Calculations on F on Te's site in Sb2Te2S (space group R-3m) with r2SCAN+rVV10 with HSE06 band edges yield a charge-state transition level (+1/0) referenced to the VBM of 0.46 eV and a donor ionization energy (+1/0) of 0.00 eV. With DFT-HSE06, we obtain for the (001) BiIn2GaS6 surface (space group P21/m) (top layer S, then S and Bi, from the bulk band edges) an electron affinity χ of 3.92 eV.